Calculated properties

## CoO₃Tc [R3̄]
r2SCAN results
magnetic moment: 0.0 μB per atom

## ilmenite-type calcium tin oxide
r²SCAN+rVV10 results
magnetic moment: 0.0 μB per atom